1. Rb2HfBr4I2 (C2/m, no. 12), -2.4% strain applied along the [010] axis: r²SCAN longest distance from I to its first shell of neighbours 2.876 Å, mean transverse strain 0.636 %
2. GeIBr2 (C2/m, no. 12), under an applied pressure of 2 GPa: HSE06+D3 longest distance from I to its first shell of neighbours 2.475 Å, change in volume -19.94 %
3. YSeI (Pmmn, no. 59), (001) plane strained biaxially by -2%: HSE06+D3 longest distance from I to its first shell of neighbours 3.016 Å, strain normal to the (001) plane 2.758 %
4. In2SnI4 (C2/m): GGA-PBEsol longest distance from I to its first shell of neighbours 3.656 Å
5. GaCl2I (C2/m, no. 12), under an applied pressure of 1.5 GPa: HSE06+D3 longest distance from I to its first shell of neighbours 2.456 Å, change in volume -16.93 %
6. LuBrI2 (P21/m, no. 11), (010) plane strained biaxially by -0.75%: r2SCAN+D3(BJ) longest distance from I to its first shell of neighbours 3.026 Å, strain normal to the (010) plane 0.159 %